tetragonal TiCrRu₂N₂ (space group P4mm, #99) by SCAN => density of states within about 0.2 eV of the Fermi level 1.168 states/eV per atom
ordered Ge$_{0.25}$Si$_{0.75}$C (space group Pmm2), at 2 GPa by r2SCAN+rVV10 => density of states within about 0.2 eV of the Fermi level 0.173 states/eV per atom
Hg2TeSe (space group Fmmm) by GGA-PBE => density of states within about 0.2 eV of the Fermi level 0.486 states/eV per atom
IrFe$_3$ (space group Cmmm), at 4 GPa by LAK => density of states within about 0.2 eV of the Fermi level 0.493 states/eV per atom, mean Fermi velocity 4.941 10⁵ m/s, spin polarisation near the Fermi level -45.24 %, largest spin moment on one atom 3.017 μB
Ta$_2$TiVC$_4$ (space group P2/m), +3% biaxial strain in the (001) plane by LDA (VWN) => density of states within about 0.2 eV of the Fermi level 0.423 states/eV per atom
TiS (space group P63/mmc), +1.6% uniaxial strain along [0001], other dimensions held by DFT-LDA => density of states within about 0.2 eV of the Fermi level 0.537 states/eV per atom
Ag by rev-vdW-DF2 => density of states within about 0.2 eV of the Fermi level 0.268 states/eV per atom, mean Fermi velocity 14.11 10⁵ m/s, Drude plasma energy (mean over directions) 9.142 eV, resistivity times mean free path, ρλ (mean over directions) 8.478 10⁻¹⁶ Ω m²; vs lab value: plasma energy = 9.2 eV (Drude fit with constant interband permittivity)
SrPbTiSnSe$_6$ (space group F$\bar{4}$3m) by vdW-DF-cx => density of states within about 0.2 eV of the Fermi level 0.530 states/eV per atom
V2CP (space group P63/mmc), on the lattice of Nb2CP by DFT-LDA => density of states within about 0.2 eV of the Fermi level 0.648 states/eV per atom
BeCdNF (space group P3m1), at 5 GPa by r2SCAN meta-GGA => density of states within about 0.2 eV of the Fermi level 0.166 states/eV per atom, mean Fermi velocity 1.928 10⁵ m/s
orthorhombic FeB$_4$, -1.6% biaxial strain in the (100) plane by DFT-LDA => density of states within about 0.2 eV of the Fermi level 0.324 states/eV per atom, energy relative to the unstrained cell 7.352 meV/atom, mean in-plane stress, positive in tension -10.73 GPa
CuCdS$_2$ (space group C2/m), on the lattice of CuZnS2 by GGA-PBEsol => density of states within about 0.2 eV of the Fermi level 0.314 states/eV per atom, mean Fermi velocity 5.820 10⁵ m/s
Cd$_3$PBi (space group Cmme), at 2 GPa by PBE+D3(BJ) (remark: doubtful) => density of states within about 0.2 eV of the Fermi level 0.314 states/eV per atom
ordered NiGe$_{0.25}$Si$_{0.75}$ (space group R3), +1.5% biaxial strain in the (10-10) plane by r2SCAN+rVV10 => density of states within about 0.2 eV of the Fermi level 0.344 states/eV per atom
RuCo$_3$Ag$_2$ (space group Pmmm), on the lattice of RuCo3Ni2 by DFT-LDA => density of states within about 0.2 eV of the Fermi level 1.122 states/eV per atom, spin polarisation near the Fermi level -29.91 %, largest spin moment on one atom 1.468 μB
ZrN$_2$ (space group Fm$\bar{3}$m), at 6 GPa by r2SCAN+SOC => density of states within about 0.2 eV of the Fermi level 0.899 states/eV per atom, mean Fermi velocity 4.651 10⁵ m/s